ZnMg$_{4}$Se$_{5}$ in Cmc2$_{1}$ (temperature: 300) was studied in r2SCAN, where its mean lattice thermal conductivity with one isotope of each element at 300 K by the Boltzmann equation in r2SCAN equals 12.68 W/(m K), its share of the heat-carrying phonons' scattering that is by four-phonon collisions at 300 K by the Boltzmann equation in r2SCAN equals 14.7 %, its free path beyond which half of the heat is carried at 300 K by the Boltzmann equation in r2SCAN equals 122.0 nm, its lattice thermal conductivity along a at 300 K by the Boltzmann equation in r2SCAN equals 10.22 W/(m K), its lattice thermal conductivity along b at 300 K by the Boltzmann equation in r2SCAN equals 11.98 W/(m K) and its lattice thermal conductivity along c at 300 K by the Boltzmann equation in r2SCAN equals 13.89 W/(m K).
Within r2SCAN, InCu$_{2}$S$_{3}$ in Fdd2 (remark: without scattering by electrons; metallic, and in good metals electrons carry most of the heat; the lattice part leaves out scattering by electrons, so may be too high) is found to have a mean lattice thermal conductivity with one isotope of each element at 300 K by the Boltzmann equation in r2SCAN of 10.85 W/(m K).
Within r2SCAN+rVV10, AgBi4Te7 in P-3m1 (remark: without scattering by electrons; metallic, and in good metals electrons carry most of the heat; the lattice part leaves out scattering by electrons, so may be too high) is found to have a mean lattice thermal conductivity with one isotope of each element at 300 K by the Boltzmann equation in r2SCAN of 0.96 W/(m K) and a lattice thermal conductivity in its best direction at 300 K by the Boltzmann equation in r2SCAN of 1.25 W/(m K).
CdMg$_{5}$O$_{6}$ in P$\bar{3}$m1 (temperature: 300) was studied in r2SCAN, where its mean lattice thermal conductivity with one isotope of each element at 300 K by the Boltzmann equation in r2SCAN equals 14.54 W/(m K), its share of the heat-carrying phonons' scattering that is by four-phonon collisions at 300 K by the Boltzmann equation in r2SCAN equals 8.8 % and its free path beyond which half of the heat is carried at 300 K by the Boltzmann equation in r2SCAN equals 11.5 nm.